Calculated properties

[GGA-PBEsol] AsOYZn(100) (space group P4/nmm), 7.9 Å slab: electron affinity = 2.75 eV
[WC] SnSb2Te4, sheet: electron affinity = 4.38 eV
[GGA-PBE] AsGa2P(11-20) (space group R3m), 5.8 Å slab: electron affinity = 4.81 eV
[AM05] CuNbO3(100) (space group C2/m), 10.2 Å slab: electron affinity = 4.16 eV